First-principles data

Task: estimate the DFT (r2SCAN) result for Re on Zn's site in MgZn3Se4 in P-43m (an ordered alloy).
Answer: Bader charge of the Re atom (defect charge +3) 1.07 e, Bader charge of the Re atom (defect charge +2) 0.97 e and Bader charge of the Re atom (defect charge -1) 0.56 e

Q: What does DFT (r2SCAN) give for an O atom (bonded to 2 In and 2 Ga; 2.91 Å from the defect) at an O vacancy holding two H (charge 0; as two H on metals; the missing O was bonded to 1 In and 2 Ga; nearest metals Ga at 1.9 Å, Ga at 2.0 Å, In at 2.5 Å, In at 3.1 Å and In at 3.3 Å) in a-InGaO (In:Ga = 2:1) (remark: not checked against measurements; a learned potential made the glass; with the core hole its sign may differ)?
A: The initial-state O 1s binding-energy shift (relative to its element's mean in the defect-free film) is 0.10 eV and the initial-state O 1s binding-energy shift (relative to the same atom without the defect) is -0.04 eV.